Computed values

| Compound | Space group | Functional | Remark | Result | experimental value |
|---|---|---|---|---|---|
| β-MoTe2 | - | HSE | - | calculated band gap 0.00 eV | MoTe2 (1T', P21/m): optical gap = 0.06 eV (monolayer, mechanically exfoliated, approximate, FTIR absorption) |
| Sr3SnSeS3 | Pmn21 | r²SCAN | - | formation energy -1.94 eV/atom | - |
| TlCuSc2SeS3 | P2/m | r2SCAN+rVV10 | - | net magnetic moment 0.00 μB/atom | - |
| Na3As | P63cm | G0W0 from r2SCAN | - | calculated excess of the least direct gap over the band gap by G0W0, before the exciton 0.00 eV | - |
| Pd2AlTe | P4/nmm | r²SCAN | - | calculated band gap 0.00 eV | - |
| Ag4CdO5 | I4/m | r²SCAN | - | density 8.32 g/cm³; energy above competing phases 102 meV/atom; cohesive energy 2.95 eV/atom; states at Fermi level 0.53 per eV per atom | - |
| ordered PbMg0.5Cd0.5TeO6 | P-3 | HSE | - | calculated least direct gap 2.71 eV; calculated band gap with spin-orbit coupling 2.62 eV | - |
| SrMgPt | P4/nmm | r²SCAN | - | formation energy -0.80 eV/atom | - |
| ordered Hg0.5Cd0.25Zn0.25S | P2 | r²SCAN | - | density 6.10 g/cm³; energy above competing phases 25 meV/atom; cohesive energy 2.45 eV/atom | - |
| MgTiOsIr | F-43m | r²SCAN | - | bulk modulus 213 GPa | - |
| Ti2TaAu2B4(0001) | P-3m1 | r²SCAN | on (0001), O next to Au, H to Au and Ti | energy of H2O's fragments side by side in r2SCAN 0.82 eV | - |
| Lu2Ti3O7S2 | Pbcm | HSE | - | volume 15.7 Å³/atom | - |
| Ba2N | P63mc | optB86b-vdW | - | barrier to sliding 0.03 meV/Å²; barrier to sliding, at the harder gap if there are two 0.03 meV/Å² | - |
| Ti2Cu2P3 | R-3m | r²SCAN | - | net magnetic moment 0.00 μB/atom | - |
| ThHf2Se6 | P-31m | G0W0 from r2SCAN (with r2SCAN's spin-orbit coupling added) | - | calculated least direct gap by G0W0 with spin-orbit coupling 2.54 eV; calculated excess of the least direct gap over the band gap by G0W0 with spin-orbit coupling 0.54 eV | - |
| LiCo4AlO8 | F-43m | HSE | - | net magnetic moment 0.00 μB/atom | - |